DFT results

Crystal & Theory & Remark & Result \\
\hline
gas-phase reaction GaH2Me → GaH + CH4 & ωB97M(2)//PBE0-D3(BJ) & not checked against measurements & activation enthalpy at 298 K (one step) 276.1 kJ/mol \\
insertion SiHCl3(g) + SiF2(g) → SiHF2SiCl3(g) & ωB97M-V//ωB97X-D3(BJ) & this method missed its lab check on activation energies & activation enthalpy at 298 K (from separated reactants, singlet path) 128.7 kJ/mol \\
H + TaBr5 → HBr + TaBr4 (abstraction, gas phase) & r²SCAN-D4//ωB97X-D3(BJ) & the same calculation in ωB97M-V missed its lab check on activation energies; strong spin-orbit coupling is left out & activation enthalpy at 298 K (from separated reactants, doublet path) -14.0 kJ/mol \\
gas-phase ligand-exchange reaction MoCl4 + SiH3N(CH3)2 → Mo(N(CH3)2)Cl3 + SiH3Cl & PBE0-D3(BJ)//ωB97X-D3(BJ) & not checked against measurements & activation enthalpy at 298 K (from separated reactants, triplet path) -15.2 kJ/mol \\
gas-phase ligand exchange Ta((CH3)3CN)(N(CH3)2)3 + Si2H6 → TaH((CH3)3CN)(N(CH3)2)2 + CH3N(CH3)SiH2SiH3 & ωB97M-V//ωB97X-D3(BJ) & not checked against measurements; the saddle lies below the separated products & activation enthalpy at 298 K (from separated reactants, singlet path) 25.9 kJ/mol \\
gas-phase reaction Sc(OMe)3 → ScH(OMe)2 + HCHO & PBE0-D3(BJ) & not checked against measurements; the saddle lies below the separated products & activation enthalpy at 298 K (one step) 192.1 kJ/mol; activation entropy at 298 K and 1 bar (one step) -12 J/(mol K) \\
the gas-phase oxidative addition RhCl3 + NH3 → RhH(NH2)Cl3 & r²SCAN-D4//ωB97X-D3(BJ) & the same calculation in ωB97M-V missed its lab check on activation energies; a ground state's spin is unsure & activation enthalpy at 298 K (from separated reactants, triplet path) -4.9 kJ/mol \\
gas-phase reaction SiEt(OMe)3 → SiH(OMe)3 + C2H4 & ωB97M(2)//PBE0-D3(BJ) & not checked against measurements & activation enthalpy at 298 K (one step) 350.8 kJ/mol \\
gas-phase reaction In(OMe)3 + H2O → In(OH)(OMe)2 + MeOH & CCSD(T)//PBE0-D3(BJ) & not checked against measurements; the saddle lies below the separated products; the reactants first form a complex; the barrier from the reactants' complex may be much higher & activation enthalpy at 298 K (one step, from separated reactants) -52.8 kJ/mol \\
gas-phase reaction B(NEtMe)3 + NH3 → B(NH2)(NEtMe)2 + HNEtMe & PBE0-D3(BJ) & not checked against measurements; the barrier from the reactants' complex may be much higher & activation enthalpy at 298 K (one step, from separated reactants) 109.6 kJ/mol; activation entropy at 298 K and 1 bar (one step, from separated reactants) -157 J/(mol K) \\
the gas-phase protolysis TaBr5 + CH3OH → Ta(CH3O)Br4 + HBr & PW6B95-D3(BJ)//ωB97X-D3(BJ) & the same calculation in ωB97M-V missed its lab check on activation energies & activation enthalpy at 298 K (from separated reactants, singlet path) -6.3 kJ/mol \\
O-transfer channel of the gas-phase MoO2Cl2 + CO reaction leading to MoOCl2 + CO2 & ωB97M-V//ωB97X-D3(BJ) & this method missed its lab check on activation energies & activation enthalpy at 298 K (from separated reactants, triplet path) 252.1 kJ/mol \\